crystal & space group & theory & result \\
\hline
AcCl$_{3}$I & P-1, #2 & r2SCAN+rVV10 & cell volume per atom 30.6 Å³ per atom \\
Bi$_{2}$MnTe$_{4}$ (manganese bismuth telluride) & R-3m, #166 & r2SCAN+rVV10 & ΔE$_{f}$ -0.34 eV per atom \\
F$_{6}$KMn$_{2}$ & Ima2, #46 & r2SCAN+U & net spin moment 1.00 μB per atom \\
Fe$_{2}$PtSn & I4/mmm, #139 & r²SCAN & net spin moment 0.00 μB per atom \\
MgH2SO4F2 & P21/m & HSE06+D3 & net spin moment 0.00 μB per atom \\
cubic mercury(II) fluoride & - & HSE06 & calculated min. direct gap 2.90 eV \\
AgAuCs$_{2}$ & R-3m, #166 & r2SCAN+rVV10 & density 4.91 g/cm^3; cohesive energy E$_{c}$ 2.12 eV per atom \\
ThZnAsN & P4/nmm & r2SCAN+D4 & net spin moment 0.00 μB per atom \\